Simulation summary

Crystal & Space group & System & Theory & Remark & Result \\
\hline
Te₂SeSO₈ & Cm & - & DFT-PBEsol & - & average volume per atom 15.2 Å³/atom \\
MoCr₃W₂ & Amm2 & - & PET-OMat-S (machine-learned potential) & - & transverse sound velocity vt of the polycrystalline aggregate 3.027 km s⁻¹; Debye temperature from elastic constants 418.8 K \\
GaInSc₂N₄ & P2/m & +1.6% (001) biaxial strain & DFT-PBEsol & - & average volume per atom 11.4 Å³/atom \\
SnGe₄ & C2/m & - & SCAN & doubtful: it includes the strain energy of another functional's geometry & formation energy from the elements 0.04 eV atom⁻¹ \\